HSE06 (relaxed in HSE06) gives interstitial O in amorphous In-Ga-Zn oxide (In:Ga:Zn = 3:1:2) (at a site where it rests at charge 0 as a peroxide ion, with O bonded to Ga at 1.89 Å, In at 2.25 Å, and O bonded to In at 2.29 Å, In at 2.31 Å, Fermi level at the conduction band minimum, against ½O2) (remark: a learned potential made the glass; not checked against measurements, and a related check on crystals missed; one site in one model) a formation energy of the defect in the 0 charge state of 0.73 eV and a formation energy of the defect in the -2 charge state of -0.81 eV.

r2SCAN gives an interstitial O2 molecule in amorphous In-Ga-Zn oxide (In:Ga:Zn = 3:1:1) (at a site beside a void where it rests at charge 0 as a triplet O2 molecule, with O bonded to no metal, and O bonded to no metal, Fermi level at the conduction band minimum, against O2 gas) (remark: a learned potential made the glass; not checked against measurements, and a related check on crystals missed; without dispersion; one site in one model) a formation energy of the defect in the 0 charge state of 0.44 eV and a formation energy of the defect in the -2 charge state of 0.61 eV.

optB88-vdW//rev-vdW-DF2 gives Hf(HN(CH3)2)(N(CH3)2)N adsorbed on Hf/N-terminated HfN(100) (remark: the same calculation in rev-vdW-DF2 missed its lab check; the program warned about an electronic state) an E_form using solid Hf and CH₄, NH₃ and H₂ gases as references of 0.35 eV.

HSE06 gives O interstitial in an amorphous In-Ga mixed oxide (In:Ga = 1:5 by moles of metal) (at a site where it rests at charge 0 as a peroxide ion, with O bonded to Ga at 1.89 Å, In at 2.19 Å, and O bonded to Ga at 1.92 Å, Ga at 1.99 Å, Fermi level at the conduction band minimum, against ½O2) (remark: a learned potential made the glass; not checked against measurements, and a related check on crystals missed; one site in one model) a formation energy of the defect in the 0 charge state of 1.12 eV and a formation energy of the defect in the -2 charge state of -1.83 eV.

RPBE//rev-vdW-DF2 gives CH3C(C)C(CH2)(CH3)O adsorbed on Ru(0001) (remark: the same calculation in rev-vdW-DF2 missed its lab check) an energy of formation from CH₄(g), H₂O(g) and H₂(g) of 7.04 eV.

r2SCAN gives O_i near the a-HfO₂/a-InGaZnO₄ interface (1.8 Å into the amorphous HfO2 from interface 1, bonded to 3 Hf at charge +2, bonded to 1 Ga + 2 Hf + 1 In at charge -2, Fermi level at the VBM of amorphous InGaZnO4, against O2 molecules) (remark: one site in one model; its depth differs with its charge; not checked against measurements) a formation energy, charge state -2 of 2.69 eV.

HISS predicts that near-interface oxygen vacancy in a-Al₂O₃/a-InGaZnO₄ (distance to interface 2 = 0.7 Å, in a-InGaZnO₄, neighbors 1 × Al, 1 × Ga, 1 × In, E_F − E_VBM(a-InGaZnO₄) = 0, μ from the O₂ molecule) (remark: one site in one model; not converged with the cell's size; a lower structure may be missing; not checked against measurements) has a formation energy, charge state +2 of -2.14 eV.

RPBE//rev-vdW-DF2 predicts that SiH₃ on the Ni/Si-terminated (111) facet of NiSi after preadsorption of 1.3 Cp rings per nm² (surface cell area 1.54 nm²) (remark: the same calculation in rev-vdW-DF2 missed its lab check on clean surfaces) has a formation energy w.r.t. SiH₄(g) + H₂(g) of -0.56 eV.

HSE06 (relaxed in HSE06) gives a two-H O-vacancy complex in a-InGaZnO₄ cooled at 3×10¹² K s⁻¹ (averaged over sites, E_F = CBM, ½O₂ and ½H₂ references) (remark: a learned potential made the glass; not checked against measurements) a formation energy of the defect in the +2 charge state of 2.94 eV and a formation energy of the defect in the 0 charge state of 3.90 eV.

r²SCAN+rVV10//rev-vdW-DF2 gives CH3C(C)CH adsorbed on Si-terminated Mo5Si3(110) (remark: the same calculation in rev-vdW-DF2 missed its lab check) a formation energy w.r.t. CH₄(g) + H₂(g) of 4.49 eV.

HISS predicts that N on O's site in amorphous In-Zn oxide (In:Zn = 1:1) (at an O site originally bonded to In at 2.10 Å, In at 2.14 Å, In at 2.17 Å, In at 2.18 Å, Fermi level at the conduction band minimum, against ½N2 and ½O2) (remark: a learned potential made the glass; not checked against measurements, and a related check on crystals missed; one site in one model) has a formation energy of the defect in the +1 charge state of 5.61 eV and a formation energy of the defect in the -1 charge state of 3.85 eV.

RPBE//rev-vdW-DF2 gives Rh(cyclo[CCHCHCHCH])(CO)2 adsorbed on Rh(111) precovered with 5.7 CO per nm² (surface cell area 1.57 nm²) (remark: the same calculation in rev-vdW-DF2 missed its lab check on clean surfaces) an E_form using solid Rh and CH₄, H₂O and H₂ gases as references of 10.19 eV.

HISS predicts that an O vacancy near the SiO₂/Si₀.₇₅Ge₀.₂₅(001) interface, Si₀.₇₅Ge₀.₂₅ coherently strained to Si (within amorphous SiO₂ at 2.7 Å from interface 1, bonded neighbors of site: 2 Si, E_F − E_V(Si₀.₇₅Ge₀.₂₅) = 0, vs. molecular O₂) (remark: one site in one model; not checked against measurements) has a formation energy, charge state +1 of 8.85 eV and a formation energy, charge state 0 of 5.90 eV.

rev-vdW-DF2 gives CH2C adsorbed on Ir(111) (remark: this method missed its lab check) a formation energy w.r.t. CH₄(g) + H₂(g) of 1.35 eV.

HISS gives a substitutional nitrogen impurity (N_O) in amorphous Ga₂O₃ (for E_F at the conduction band minimum and ½N₂ and ½O₂ reservoirs, at the oxygen site formerly bound to gallium at 1.86, 1.89 and 1.96 Å) (remark: a learned potential made the glass; not checked against measurements, and a related check on crystals missed; a single hole may be bound too weakly; one site in one model) a formation energy of the defect in the 0 charge state of 4.56 eV.

optB88-vdW//rev-vdW-DF2 gives CH₃CH₂CHC adsorbed on RhAl(110) exposing both Al and Rh atoms (remark: the same calculation in rev-vdW-DF2 missed its lab check) a formation energy w.r.t. CH₄(g) + H₂(g) of 3.58 eV.